formula & symmetry & case & method & remark & isotropic ¹⁷⁷Hf hyperfine coupling a [MHz] & axial ¹⁷⁷Hf hyperfine coupling b (A∥ = a + 2b) [MHz] \\
\hline
monoclinic HfO2 & P21/c & Ca on Hf's site next to Zr on Hf's site, charge -1, spin 1/2, about C1 symmetry, nucleus: Hf with 7 O at 2.04 to 2.24 Å, 3.2 Å from the atom with the most spin & DD-PBE0 on HSE06 geometries & this charge is never the stable one; the isotropic part lacks core polarization & -5.60 & -0.22 \\